DFT results

Formula & Symmetry & Case & Theory & Remark & Result \\
\hline
non-crystalline HfOF$_2$ & - & reaction Hf(HCOO)2* + 2 F* → Hf vacancy + HfF2(HCOO)2(g) at a top Hf atom (originally bonded to 6 F), 1.39 nm² supercell & ωB97M-V//r²SCAN+rVV10 & not checked against measurements; a state may be metastable; one site of one small amorphous model & energy required for desorption of the etch product 4.16 eV \\
adsorbed SiH$_2$Cl$_2$ on the silicon-terminated (111) surface of CoSi$_2$ already bearing 3.6 CO per square nanometer & - & supercell area of 1.12 nm² & rev-vdW-DF2 & this method missed its lab check on clean surfaces & E$_{ads}$ (negative if bound) -0.45 eV; adsorption energy relative to that on the clean surface (positive = destabilized) -0.10 eV \\
Ru & P6$_3$/mmc, No. 194 & randomly distributed substitutional Br on Ru sites, 6.2 defects per 100 lattice sites & r²SCAN on PBEsol geometries & - & approximate relative contribution of ruthenium to the PDOS at E$_F$ 98 %; approximate relative contribution of bromine to the PDOS at E$_F$ 2 % \\
Cu(111) (clean surface) & - & surface Cu atom (bonded to 9 Cu, and to Sn of the adsorbate; 0.2 Å below the adsorbate-free surface's top heavy atom) beside intact adsorbed Sn(OMe)4, surface coverage 1.14 nm⁻² & PBEsol ΔSCF on r²SCAN+rVV10 geometries & its lab check passed, but had no case like this; partly dissociated, with a bond stretched by over 18% & Cu 2p3/2 core-level binding energy relative to E$_F$ (calibrated against one experimental peak) 933.06 eV; binding energy offset of the copper 2p3/2 photoemission peak from the substrate's own peak 0.25 eV \\
(2×1) phase of H-covered Ge(001) & - & reaction BH3(g) + H* → BH2* + H2(g) (exchange with a surface group; the two bonds swap partners) at a surface Sn atom next to Ge, 2.56 nm² supercell & RPBE//r²SCAN+rVV10 & not checked against measurements; no saddle was found & activation energy from the adsorbed state 0.80 eV \\
zinc-blende ZnSe & F-43m, No. 216 & $\mathrm{B_{Se}}$, net charge: -1, number of unpaired electrons: 2 & DFT-r2SCAN & - & radial distance R of the 4 nearest Zn atoms from B 2.11 Å; spring constant along the B–Zn axis for each of the 4 nearest Zn atoms 5.0 eV/Å² \\
monoclinic HfO2 & P21/c & S on O's site next to Zr on Hf's site, charge +1, spin 1/2, on the O site with 3 Hf at a mean 2.08 Å, about C1 symmetry, nucleus: O with 1 Zr at 2.06 Å and 2 Hf at 2.10 to 2.15 Å, 3.0 Å from the atom with the most spin & r²SCAN on HSE06 geometries & this charge is never the stable one; in a test radical the isotropic part was over 25% off the all-electron value & ¹⁷O hyperfine coupling (A$_{xx}$ + A$_{yy}$ + A$_{zz}$)/3 -7.31 MHz; electron–nuclear dipolar coupling constant T for ¹⁷O (A∥ = A$_{iso}$ + 2T) -4.06 MHz \\
amorphous InGaZnO$_4$ with 6.9 OH/nm² & - & band of the rock of CH3 bonded to Ga (mixed with the Ga-O stretch of OH bonded to Ga; the lower in wavenumber of 2 such; 2 modes per cell) at the reacting site before the step O-GaMe2* + H2O → O-GaMe(OH)* + CH4 (earlier: GaMe3 binds at O-H and loses Me as CH4), 1.2 nm² surface cell & r²SCAN+rVV10 & one small patch, and a learned potential made the glass & weight of the assigned motion in the band 74 % \\